Computed values

Calculations on Zr4Ag5 in #139 with r²SCAN yield a n(Zr 4d) per atom summed over filled states of 3.1, a normalized first moment of the occupied Zr 4d projected density of states about E_F of -1.74 eV, a n(Ag 4d) per atom summed over filled states of 9.8 and a normalized first moment of the occupied Ag 4d projected density of states about E_F of -5.26 eV.
Calculations on KBrCl6 in #12 with r²SCAN+rVV10 shifted to the HSE06 gap yield a direct-transition absorption onset at α = 1 × 10⁴ cm⁻¹ of 3.21 eV, a theoretical blueshift of the absorption onset from the bandgap of 0.02 eV, a direct-transition absorption onset at α = 10 × 10⁴ cm⁻¹ of 3.30 eV, a direct absorption coefficient at 589 nm of 0.00 per μm and a theoretical maximum power conversion efficiency of a 0.5 μm thick solar cell from direct absorption of 2.7 %.
With HSE, we obtain for BiRuSe in P21/c a theoretical min. direct gap of 1.01 eV, a theoretical energy gap including spin-orbit interaction of 0.80 eV and a theoretical min. direct gap (incl. SOC) of 0.81 eV.
Calculations on Ca4Rh7Sb6 in Im-3m with r²SCAN yield a n(Rh 4d) per atom summed over filled states of 8.6, a normalized first moment of the occupied Rh 4d projected density of states about E_F of -2.44 eV, a n(Sb 5s) per atom summed over filled states of 1.6, a normalized first moment of the occupied Sb 5s projected density of states about E_F of -10.09 eV, a n(Sb 5p) per atom summed over filled states of 3.6 and a normalized first moment of the occupied Sb 5p projected density of states about E_F of -3.65 eV.
Calculations on K2GeTe3O12 in #166 with r²SCAN yield a mean Bader basin volume V_Bader of K of 21.9 Å^3, a mean Bader basin volume V_Bader of Ge of 5.9 Å^3, a mean Bader basin volume V_Bader of Te of 8.4 Å^3 and a mean Bader basin volume V_Bader of O of 14.4 Å^3.
Calculations on RuIrGa2 in Fm-3m with r²SCAN yield a mean Bader basin volume V_Bader of Ru of 15.7 Å^3, a mean Bader basin volume V_Bader of Ir of 18.5 Å^3 and a mean Bader basin volume V_Bader of Ga of 10.1 Å^3.
With r²SCAN+rVV10, we obtain for LaInGeSe4 in #4 an electron effective mass along the b axis of 0.42 m_0, a m_e* (2° from [10−1]) of 0.50 m_0 and a m_e* (16° from [101]) of 1.1 m_0.
With r²SCAN, we obtain for La2RhIn8 in #123 a hyperbolic bandwidth of 0.00 eV and a mean ε2 over 800–2500 nm (interband only, no Drude term) of 41.
With r²SCAN, we obtain for Ba3Ca2Si2N6 in #15 an energy separation between the two highest valence bands of 0.04 eV.
With r²SCAN+U+rVV10, we obtain for K2MoI2Cl4 in C2/m an electron effective mass along the b axis of 1.5 m_0 and an electron effective mass along c of 3.6 m_0.
With r²SCAN, we obtain for Y5Cu4Au in P4/mmm a V/N of 21.3 Å³ per atom.
With r²SCAN, we obtain for Ca4NiGa3 in Pmm2 an ε_2 at 0.5 eV excluding the intraband (Drude) term of 45, an ε_2 at 0.75 eV excluding the intraband (Drude) term of 39, an ε_2 at 1 eV excluding the intraband (Drude) term of 29, an ε_2 at 1.25 eV excluding the intraband (Drude) term of 20, an ε_2 at 1.5 eV excluding the intraband (Drude) term of 18 and an ε_2 at 2 eV excluding the intraband (Drude) term of 12.